First-principles data

Q: What does r2SCAN give for PrNi<sub>2</sub>Si<sub>2</sub> (I4/mmm)?
A: The density is 6.59 g/cm^3, the E<sub>hull</sub> (compound itself excluded from the hull) is -40 meV/atom and the D(E<sub>F</sub>) is 0.62 per eV per atom.

Task: estimate the r2SCAN result for Zr2O (Pbcn).
Answer: density 6.91 g/cm^3, E<sub>hull</sub> (compound itself excluded from the hull) 5 meV/atom, cohesive energy (E<sub>coh</sub>) 6.72 eV atom⁻¹ and D(E<sub>F</sub>) 0.30 per eV per atom